First-principles data

MgSiO3 in Pbca, Si on Mg's site, site 8c at 0.14 0.12 0.15 by HSE06 (remark: further charges may be stable) -> (2+/0) defect level above the top of the valence band 4.85 eV, (2+/0) defect level below the bottom of the conduction band 1.91 eV
beta-La2WO6 in P212121, interstitial H by HSE06 -> (+/−) defect level above the top of the valence band 3.65 eV, (+/−) defect level below the bottom of the conduction band 1.10 eV